DFT results

Calculations on Nb on Si's site in 4H-SiC in P63mc (4H polytype, charge -1, spin 1, on the quasi-cubic site of Si, about C3v symmetry, nucleus: C with 3 Si at 1.83 to 1.84 Å and 1 Nb at 2.08 Å, 2.08 Å from the atom with the most spin, mean of 3 alike) with hybrid DFT (HSE06) yield an A(¹³C) principal value (smallest in magnitude) of -5.40 MHz, a ¹³C hyperfine principal value A$_2$ (intermediate in magnitude) of -8.47 MHz, a largest-magnitude principal value of the ¹³C hyperfine tensor of -9.26 MHz and a core polarisation term of the ¹³C isotropic HFCC of 0.47 MHz.
With hybrid DFT (HSE06), we obtain for N on C's site next to S on C's site in C in Fd-3m (charge +2, spin 1/2, about C3v symmetry, nucleus: C with 4 C at 1.53 to 1.55 Å, 3.17 Å from the atom with the most spin, mean of 6 alike) an A(¹³C) principal value (smallest in magnitude) of 5.85 MHz, a ¹³C hyperfine principal value A$_2$ (intermediate in magnitude) of 6.00 MHz, a largest-magnitude principal value of the ¹³C hyperfine tensor of 8.44 MHz and a core polarisation term of the ¹³C isotropic HFCC of -0.30 MHz.